{"compound": "monoclinic Al2In3ScY2N8", "space_group": "Pm, no. 6", "method": "vdW-DF", "remark": "doubtful: it includes the strain energy of another functional's geometry", "enthalpy of mixing ΔH_mix from the R3m end members YSc2AlN4 and YIn2AlN4 [meV per atom]": 16.08}